Task: estimate the PET-MAD-S 1.6 (machine-learned potential) result for the (11-20) surface of trigonal Au3AgIn (P3m1, trigonal) (film thickness 6.9 Å).
Answer: surface energy 0.78 J/m²

Q: What does PET-MAD-S 1.6 (machine-learned potential) give for the (100) surface of Ga4AlP5 (I-4m2) (5.8 Å film)?
A: The surface energy is 0.95 J/m².

Task: estimate the revPBE result for the (100) surface of orthorhombic NiGe (film thickness 5.4 Å) (remark: doubtful: it includes the strain energy of another functional's geometry).
Answer: surface energy 1.39 J/m²

Task: estimate the LAK result for the (010) surface of monoclinic HfTiO4 (P2_1/m, monoclinic) (film thickness 7.3 Å) (remark: doubtful: it includes the strain energy of another functional's geometry).
Answer: surface energy 0.83 J/m²

Q: What does DFT-PBE give for the (0001) surface of hcp Ag (P63/mmc) (14.4 Å film)?
A: The surface energy is 0.73 J/m².
When Ag (Fm-3m) is measured, the mean surface energy is 1.13 J/m² (solid-vapor).

Task: estimate the DFT-PBEsol result for the (010) surface of rhombohedral In3Al2NAs4 (R3m, rhombohedral) (film thickness 4.0 Å).
Answer: surface energy 0.45 J/m²

Q: What does MS2 give for the (010) surface of monoclinic SnGeSb2Te5 (Cm, monoclinic) (film thickness 12.4 Å) (remark: doubtful: it includes the strain energy of another functional's geometry)?
A: The surface energy is 0.21 J/m².

Q: What does DFT-PBEsol give for the (110) surface of tetragonal MoFeCuMg (P4mm, tetragonal) (film thickness 5.6 Å)?
A: The surface energy is 1.89 J/m².

Task: estimate the PET-OMAD-S (machine-learned potential) result for the (010) surface of orthorhombic Ca2In (Pnma, orthorhombic) (film thickness 5.3 Å).
Answer: surface energy 0.50 J/m²

Task: estimate the SevenNet-0 (machine-learned potential) result for the (0001) surface of hexagonal Hg3Li (P6_3/mmc, hexagonal) (film thickness 4.8 Å).
Answer: surface energy 0.16 J/m²

Q: What does DFT-PBEsol give for the (10-10) surface of rhombohedral Al2NP (R-3m, rhombohedral) (film thickness 4.5 Å)?
A: The surface energy is 1.08 J/m².

Q: What does DFT-PBEsol give for the (010) surface of monoclinic SnSi3CGe3 (Cm, monoclinic) (film thickness 11.4 Å)?
A: The surface energy is 1.11 J/m².